Simulation summary

Within detailed balance with unit sticking on RPBE//rev-vdW-DF2, HCHO adsorbed on the Mo (111) facet (remark: the same calculation in rev-vdW-DF2 missed its lab check on binding energies) is found to have a log10 k<sub>des</sub> (s⁻¹) at 200 °C of 1.8, a log10 k<sub>des</sub> (s⁻¹) at 300 °C of 4.4 and a log10 k<sub>des</sub> (s⁻¹) at 400 °C of 6.2.